Calculated properties

crystal  symmetry  functional  result
MnPt₅Ga  P4/mmm, No. 123  DFT (r2SCAN)  shear modulus G 75.6 GPa; E-modulus 201 GPa; Poisson's coefficient ν 0.33; ρ 16.6 g/cm^3; hydrostatic bulk modulus 194 GPa; elastic anisotropy (universal index) 0.70
Y3As2Se  P-3m1  DFT (r2SCAN)  plasma energy 3.88 eV; square root of the mean-square Fermi velocity 7.69 ×10⁵ m/s; ρ0 × λ 25.8 ×10⁻¹⁶ Ω m²; lowest plasma frequency ωp 3.16 eV; max. plasma freq. 4.20 eV; resistivity–mean free path product along the best axis 22.2 ×10⁻¹⁶ Ω m²